At the PBEsol on HSE06 geometries level, Ir on Al's site in α-Al2O3 (space group R-3c) (charge -1, spin 1/2, about C1 symmetry, nucleus: O with 4 Al at 1.80 to 2.02 Å, 4.3 Å from the atom with the most spin) shows an isotropic ¹⁷O hyperfine coupling a of -8.63 MHz, an axial ¹⁷O hyperfine coupling b (A∥ = a + 2b) of -0.88 MHz and a net spin on the atom (in its Voronoi cell) of 0.006 electrons.

According to r²SCAN on HSE06 geometries, the tantalum-hydrogen pair (Ta_Hf–Hᵢ) in monoclinic HfO₂ (space group P2₁/c) (charge -1, spin 1/2, about C1 symmetry, nucleus: O with 2 Hf at 2.01 to 2.09 Å, 1 Ta at 2.09 Å and 1 H at 2.14 Å, 2.09 Å from the atom with the most spin) (remark: in a test radical the isotropic part was over 25% off the all-electron value) has an isotropic ¹⁷O hyperfine coupling a of -1.71 MHz and an axial ¹⁷O hyperfine coupling b (A∥ = a + 2b) of -3.70 MHz.

At the PBEsol on HSE06 geometries level, the nitrogen-nitrogen pair (NO–NO) in monoclinic ZrO₂ (space group P2₁/c) (charge -1, spin 1/2, on the O site with 4 Zr at a mean 2.21 Å and the O site with 4 Zr at a mean 2.21 Å, about Ci symmetry, nucleus: O with 4 Zr at 2.15 to 2.30 Å, 2.79 Å from the atom with the most spin, mean of 2 alike) (remark: this charge is never the stable one) shows an isotropic ¹⁷O hyperfine coupling a of -2.45 MHz, an axial ¹⁷O hyperfine coupling b (A∥ = a + 2b) of -2.77 MHz and a net spin on the atom (in its Voronoi cell) of 0.018 electrons.

According to HSE, a substitutional potassium impurity at the gallium site (KGa) in β-Ga₂O₃ (space group C2/m) (charge +1, spin 3/2, on the Ga site with 4 O at a mean 1.84 Å, about C1 symmetry, nucleus: O with 2 Ga at 1.87 to 1.94 Å and 1 K at 2.35 Å, 3.84 Å from the atom with the most spin) (remark: a lower, rearranged state exists) has an isotropic ¹⁷O hyperfine coupling a of -24.6 MHz, an axial ¹⁷O hyperfine coupling b (A∥ = a + 2b) of -38.3 MHz, a quadrupole coupling eQVzz/h of ¹⁷O of -12.0 MHz, a field-gradient asymmetry η of 0.84, a net spin on the atom (in its Voronoi cell) of 0.747 electrons and a net s spin on the atom (in its PAW sphere) of 0.014 electrons.

According to DD-PBE0 on HSE06 geometries, the aluminum-fluorine pair (AlZr–FO) in HfZrO₄ (space group Pc) (polar orthorhombic phase, Hf and Zr in alternate (001) planes, charge +1, spin 1/2, on the O site with 2 Hf and 1 Zr at a mean 2.11 Å, about C1 symmetry, nucleus: O with 2 Zr at 2.00 to 2.25 Å and 1 Hf at 2.13 Å, 2.78 Å from the atom with the most spin) (remark: a lower, rearranged state exists) has an isotropic ¹⁷O hyperfine coupling a of -5.99 MHz, an axial ¹⁷O hyperfine coupling b (A∥ = a + 2b) of -5.82 MHz, a quadrupole coupling eQVzz/h of ¹⁷O of 1.51 MHz and a net spin on the atom (in its Voronoi cell) of 0.033 electrons.